DFT results

[RPBE] Zr4Re5Tc3 (space group #187), (10-10) face: DFT-RPBE adsorption energy E_ads of O = -2.53 eV